Simulation summary

Task: estimate the DFT-r2SCAN result for a Sc_Al substitutional defect at the Σ3 (112)[11̄0] symmetric tilt GB in Al₃Sc (L1_2) (1.64 nm² per antisite atom) (remark: not checked against measurements).
Answer: solute segregation energy to the energetically preferred site from a substitutional site in bulk Al₃Sc (negative if bound) -1.89 eV